Task: estimate the LAK on r2SCAN geometries result for an O atom (bonded to 2 In, 1 Ga and 1 Zn at 1.87 to 2.24 Å) in amorphous InGaZnO4 (defect-free, quenched sample 2) (remark: such values missed their lab check; a learned potential made the glass).
Answer: ¹⁷O C_Q 2.11 MHz

Q: What does ωB97M-V//r2SCAN+rVV10 give for Hf(OEt)4 adsorbed on amorphous SiO2 with 2.1 OSiMe3 and 2.1 OH per nm² (0.69 intact molecules per nm²) (remark: not checked against measurements; one small patch, and a learned potential made the glass; counts from the monomer, though the vapour can be largely dimers; the surface is metastable, as it has a lower form)?
A: The energy of adsorption, negative when adsorption is favorable is -1.51 eV.

Q: What does r2SCAN+rVV10 give for the etch step *Hf + *OH + HF(g) → *Hf-F + H2O(g) (HF turning OH into H2O) on hydroxylated monoclinic HfO2(001), with 7.6 bridging OH per nm² (1.06 nm² cell)?
A: The interatomic Hf-F distance in the activated complex (bond made by the reaction) is 2.44 Å, the interatomic O-H distance in the activated complex (bond made by the reaction) is 1.30 Å, the r(F-H) at the TS, bond broken is 1.06 Å, the O–Hf distance at the saddle point, shorter of two bonds broken by the reaction is 2.14 Å, the O-Hf distance at the transition state, a bond that the reaction breaks, longer of two is 2.42 Å and the ω_imag at the TS, lower bound on its absolute value is 75 1/cm.